At the r2SCAN+rVV10 level, the reaction C3H9Si* + H2O → C3H10Si + OH* at a full inhibitor layer of (dimethylamino)trimethylsilane (bound by SiMe3(NMe2) → SiC3H9* + C2H6N*; 1.3 per nm²) on bare (001) face of TiSi2 in the C54 structure (Strukturbericht notation) (surface cell area 1.57 nm²) (remark: the slab has a lower form) shows a H–Si separation at the saddle point for the bond that forms of 1.78 Å, an O–H separation at the saddle point for the bond that breaks of 1.27 Å, a Si-Si distance at the transition state, for a bond that the reaction breaks of 2.87 Å and a lower bound on the saddle-point imaginary frequency of 1186 1/cm. At the PBE0-D3(BJ)/SMD//B3LYP-D4 with no outer waters level, the aqueous conversion of [Cu(NH3)(H2O)2]⁺ (distorted T-shaped, singlet) to [Cu(NH3)(H2O)]⁺ (linear, singlet) (balanced by liquid water) (remark: not checked against measurements) shows a ΔG⦵ at 25 °C of -3.7 kJ mol⁻¹. At the rev-vdW-DF2 level, a single zinc atom substituted into the aluminum lattice 4.7 Å beneath the (111) face shows a z(Zn) − z(top atoms of clean surface) of -4.67 Å, a deviation of the zinc atom from the regular lattice position of 0.03 Å, a Zn–Al nearest-neighbour distance of 2.82 Å, a net Bader charge of Zn of -0.51 e and a max. host atom displacement of 0.01 Å. According to RPBE//rev-vdW-DF2, CCH2OH* → CCHOH* + H* on Ir(111) has a forward activation barrier from the adsorbed reactant of 0.65 eV. At the HISS level, O vacancy in the vicinity of the a-InGaZnO4/a-Al2O3 interface (0.6 Å into the amorphous Al2O3 from interface 1, total charge +1, reaction: H in the O vacancy → the vacancy + H on a nearby anion) (remark: one path at one site in one model; may include a change elsewhere in the stack; not checked against measurements) shows a barrier for the forward reaction of 1.60 eV. At the r2SCAN-D4//ωB97X-D3(BJ) level, the gas-phase dissociation GeH(OH) → Ge(OH) + H (remark: not checked against measurements) shows a 0 K bond dissociation energy of 2.80 eV. According to CCSD(T)//PBE0-D3(BJ), the gas-phase reaction [InH2(OEt)]2 → 2 InH2(OEt) (remark: not checked against measurements) has a dissociation enthalpy at 298 K of 215.4 kJ mol⁻¹. According to r2SCAN+rVV10, Cu single atom on suspended monolayer h-BN with a single V_B defect (activated state for permeation through the membrane) has an atom–sheet distance, measured from the sheet's mid-plane of 0.50 Å, a net Bader charge of Cu of 1.04 e, a Hirshfeld spin population of Cu, N↑ − N↓ of 0.00 μB, a total magnetic moment of 0 μB, a shortest copper–nitrogen distance of 1.72 Å and an E_def of the sheet of 0.73 eV.